crystal; symmetry; functional; electronic DOS in a window of about ±0.4 eV centered on the Fermi energy [states/eV per atom]
Ti₂SiWC₄; Cm, monoclinic; OFR2; 0.297